First-principles data

When the reaction C5H7N2* + H2O → IMe + OH* at a full inhibitor layer of 1,3-dimethylimidazol-2-ylidene (bound by IMe → C5H7N2* + ½ H2; 3.4 per nm²) on bare W(110) (1.48 nm² cell, gas at 10 Pa) is calculated with transition-state theory on r²SCAN+rVV10 (remark: this method missed its lab check on layers' densities and losses; other bonds change too), the activation energy for reaction out of the adsorbed state from the Arrhenius equation at 250 °C is 0.49 eV, the base-10 logarithm of the Arrhenius A factor for reaction from the adsorbed precursor state in s⁻¹ at 250 °C is 11.2, the log10(k/s⁻¹) from the adsorbed state at 250 °C is 6.4, the log10 of the reverse rate constant in s⁻¹ at 250 °C is 5.7, the kB T² d ln k_des/dT for the gaseous product at 250 °C is 1.65 eV and the log10 of the pre-exponential factor for product desorption in s⁻¹ at 250 °C is 19.6.
When the reaction Mo(PhEt)2 → Mo(PhEt)* + PhEt (Mo(PhEt)2 = bis(ethylbenzene)molybdenum) on α-cristobalite SiO2(101) surface with 4.9 Si-H groups per nm² (in-plane cell area 1.63 nm², pressure of the gas 10 Pa) is calculated with transition-state theory on r²SCAN+rVV10 (remark: this method missed its lab check on sticking probabilities; a lower path may exist; from a constrained structure, not a true saddle; with estimated vibrations), the activation energy for reaction out of the adsorbed state from the Arrhenius equation at 250 °C is 2.50 eV, the base-10 logarithm of the Arrhenius A factor for reaction from the adsorbed precursor state in s⁻¹ at 250 °C is 13.9, the log10(k/s⁻¹) from the adsorbed state at 250 °C is -10.3 and the log10 of the probability of reaction per gas-surface collision at 250 °C is -23.7.